{"compound": "LiAgSn2F10·2H2O", "space_group": "P1", "system": "(-111) surface", "method": "r²SCAN", "remark": "perhaps lowered by a distortion", "γ_surf [J/m2]": 0.3}
{"compound": "YMnC", "space_group": "P42/nnm", "system": "(100) surface", "method": "r²SCAN", "γ_surf [J/m2]": 1.7}
{"compound": "(10-10)-oriented Mn6PbSn surface", "space_group": "P-6m2, No. 187", "method": "r²SCAN", "γ_surf [J/m2]": 0.8}
{"compound": "(01-18)-oriented HfTi3 surface", "space_group": "R-3m, No. 166", "method": "r²SCAN", "γ_surf [J/m2]": 1.8}
{"compound": "(112)-oriented TiMo2Si surface", "space_group": "P4_2/mmc, No. 131", "method": "r²SCAN", "γ_surf [J/m2]": 2.5}
{"compound": "(11-20)-oriented Fe3Pt4 surface", "space_group": "R3, No. 146", "method": "r²SCAN", "γ_surf [J/m2]": 1.9}
{"compound": "(011)-oriented Na3MoN3 surface", "space_group": "Cmc2_1, No. 36", "method": "r²SCAN", "remark": "may be polar", "γ_surf [J/m2]": 1.1}
{"compound": "(331)-oriented L21 ScCo2Si surface", "method": "r²SCAN", "γ_surf [J/m2]": 2.0}